Calculated properties

| compound | space group | system | theory | remark | result | experiment |
|---|---|---|---|---|---|---|
| orthorhombic F₂H₂SrZn | Cmmm | - | PBE | doubtful: it includes the strain energy of another functional's geometry | formation energy -1.5 eV per atom | - |
| 4H-CSi | - | initial space group P63mc, form 2 | PBE | - | formation energy -0.3 eV per atom | formation enthalpy -66.6 kJ/mol (4H) |
| tetragonal AlC₂Mn₆Ni | P4/mmm | - | PBE | - | density of states within about 0.2 eV of the Fermi level 0.869 states/eV per atom; spin polarisation near the Fermi level -10.53 %; largest spin moment on one atom 2.457 μB | - |
| trigonal AlGaN₂ | P3m1 | P3m1 ordering, 17% unlike pairs | HSE06 | - | calculated band gap 3.9 eV | - |
| trigonal HfO₂ | P3̄m1 | sheared by +1.8% between the [112̄0] and [0001] axes | PET-OMat-S+D3(BJ) (machine-learned potential) | - | energy relative to the unstrained cell 0.123 meV/atom; shear stress 0.137 GPa | - |
| monoclinic Al₈C₃Si₃ | Cm | +1% isotropic strain within the (001) plane | MACE-MPA-0 (machine-learned potential) | - | volume 15 Å³ per atom | - |
| hexagonal AgHgIn₆ | P6̄m2 | -1.5% isotropic strain within the (0001) plane | revPBE | - | calculated band gap 0.0 eV | - |
| cubic PbS₃V | Pm3̄m | - | PBEsol | - | volume 19 Å³ per atom | - |
| tetragonal GeN₈Si₄Zr | I4̄ | +1.6% isotropic strain within the (001) plane | r2SCAN | - | strain normal to the (001) plane -2.673 % | - |
| tetragonal CMoNZr | P4/mmm | - | PBEsol | - | density of states within about 0.2 eV of the Fermi level 0.463 states/eV per atom; mean Fermi velocity 5.967 10⁵ m/s; shear modulus (Hill average) 176.6 GPa; Young's modulus (Hill average) 442.6 GPa; elastic constant C11 587.6 GPa; elastic constant C12 268.5 GPa | - |
| monoclinic Ti₂W₃ | C2/m | - | PBEsol | - | volume 16 Å³ per atom | - |
| CaZn3O4 | Amm2 | +2% biaxial strain in the (010) plane, other dimensions held | LDA | - | energy relative to the unstrained cell 10.21 meV/atom; mean in-plane stress, positive in tension 6.072 GPa | - |
| BrIOV | - | 2D form, keeping the NbOBrI lattice | HSE06 | - | electron affinity 4.3 eV | - |
| Ge2VBiS5 | P3m1 | at 6 GPa | rVV10 | - | largest spin moment on one atom 1.754 μB | - |
| tetragonal O₆SnSr₂Zr | P4/mmm | - | PBE | - | volume 14 Å³ per atom | - |
| cristobalite-type GeO₂ | P4₁2₁2 | +1.6% isotropic strain within the (110) plane | PBEsol | - | energy relative to the unstrained cell 0.547 meV/atom; mean in-plane stress, positive in tension 0.657 GPa | - |